CuC6H8O4·2H2O (P-1, #2) / r²SCAN+rVV10 shifted to the HSE06 gap / threshold energy for direct absorption of 1 per micrometer: 4.65 eV / calculated E_onset − Eg: 0.56 eV / threshold energy for direct absorption of 10 per micrometer: 5.68 eV / direct optical absorption coefficient α at λ = 589 nm: 0.00 per μm / photovoltaic efficiency limit of a 0.5 μm film from direct optical transitions: 0.0 %
FeSn2F11 (Ibam, #72) / r²SCAN+U / linear pressure coefficient of Eg: 47.3 meV/GPa / calculated V(dE_g/dV): -3.86 eV / calculated change in the smallest direct energy gap per unit volumetric strain: -3.95 eV / d ln μ/d ln V of the magnetic moment μ: 0.01 / B: 81.7 GPa